Hg2USe2 in C2/m by r²SCAN+rVV10 → centroid of the occupied Se 4p PDOS (E<sub>F</sub> = 0) -3.16 eV
AuGa4Te7 in Pmn21 by r²SCAN+rVV10 → centroid of the occupied Te 5s PDOS (E<sub>F</sub> = 0) -11.11 eV, per-atom electron population of the occupied Te(5p) states 4.2, centroid of the occupied Te 5p PDOS (E<sub>F</sub> = 0) -2.66 eV
BiTe<sub>5</sub>Y<sub>5</sub> in C2/m by r²SCAN+rVV10 → centroid of the occupied Te 5s PDOS (E<sub>F</sub> = 0) -12.25 eV, per-atom electron population of the occupied Te(5p) states 4.6, centroid of the occupied Te 5p PDOS (E<sub>F</sub> = 0) -3.87 eV
BaPdScSe<sub>3</sub> in Pnma by r²SCAN+rVV10 → centroid of the occupied Se 4p PDOS (E<sub>F</sub> = 0) -2.88 eV
Cu<sub>5</sub>GaSe<sub>6</sub> in Fmm2 by r²SCAN → centroid of the occupied Se 4p PDOS (E<sub>F</sub> = 0) -3.25 eV
La5BiS4 in C2/m by r²SCAN+rVV10 → centroid of the occupied Bi 6p PDOS (E<sub>F</sub> = 0) -2.31 eV, per-atom electron population of the occupied S(3p) states 4.5, centroid of the occupied S 3p PDOS (E<sub>F</sub> = 0) -4.59 eV
Cu<sub>3</sub>S<sub>4</sub>Sb in Pmn2<sub>1</sub> by r²SCAN → centroid of the occupied S 3p PDOS (E<sub>F</sub> = 0) -4.50 eV
AgCl<sub>9</sub>Mn<sub>2</sub>Tl<sub>3</sub> in P-3m1 by r²SCAN+U+rVV10 → centroid of the occupied Mn 3d PDOS (E<sub>F</sub> = 0) -3.76 eV, per-atom electron population of the occupied Cl(3p) states 5.5, centroid of the occupied Cl 3p PDOS (E<sub>F</sub> = 0) -2.86 eV
Cl<sub>8</sub>CsFe<sub>2</sub>Pb in P-1 by r²SCAN+U+rVV10 → centroid of the occupied Fe 3d PDOS (E<sub>F</sub> = 0) -5.51 eV, per-atom electron population of the occupied Cl(3p) states 5.6, centroid of the occupied Cl 3p PDOS (E<sub>F</sub> = 0) -2.97 eV
Cr<sub>4</sub>GaS<sub>8</sub> in F-43m by r²SCAN → centroid of the occupied S 3p PDOS (E<sub>F</sub> = 0) -3.08 eV
TiSbSe4 in C2/m by r²SCAN+rVV10 → centroid of the occupied Se 4p PDOS (E<sub>F</sub> = 0) -2.62 eV
Se<sub>3</sub>TeY<sub>4</sub> in Pm-3m by r²SCAN+rVV10 → centroid of the occupied Se 4p PDOS (E<sub>F</sub> = 0) -5.17 eV